Simulation summary

Formula & Symmetry & System & Theory & Remark & Calculated energy band gap [eV] & measured \\
\hline
MoNb2O8 & Cmm2 & uniaxial strain ∥ [010]: -3.6%, transverse dimensions constant & HSE06 & - & 2.72 & - \\
Mg8Si3GeO16 & Pm & - & DD-r²SCANH & - & 8.30 & - \\
Au2CuAsO4 & P1 & - & PBE0 & - & 1.70 & - \\
AgPt5Si & P4/mmm & - & SG4 & - & 0.00 & - \\
Co6USc3Ge2 & P3m1 & (0001) biaxial strain, ε = +1% & HISS & - & 0.00 & - \\
Li2IrAl & I4/mmm & - & PBEsol & - & 0.00 & - \\
Fe5CoNi & Cm & - & PBEsol & - & 0.00 & - \\
Au2Ni8Fe & C2/m & - & PBEsol & - & 0.00 & - \\
Ti4TaS6Se4 & P3m1 & using the TaSn4S6Se4 cell parameters & HSE06 & - & 0.00 & - \\
SiGe & P-6m2 & (10-10) biaxial strain, ε = +0.75% & LDA & - & 0.25 & Si0.5Ge0.5 (alloy, amorphous): optical gap 1.43 eV (film, hydrogenated a-Si,Ge:H, about 50 at.% Ge, magnetron sputtered, Tauc plot) \\
Zr2FeAl3 & P63/mmc & - & LDA+SOC & not the ground state & 0.00 & - \\
lead zirconate & Amm2 & - & AM05 & - & 2.66 & - \\
Cd2Hg3Se2TeS2 & Pm & - & HSE06 & - & 0.23 & - \\
Mg2GdAg & I4/mmm & at 4.5 GPa & HSE06 & - & 0.00 & - \\
Ga4Ag3PdSrBa & I212121 & - & HSE06 & - & 0.00 & - \\
Au6Ag2GeSb & C2 & using the Ag2Au6InSb cell parameters & HSE06 & - & 0.00 & - \\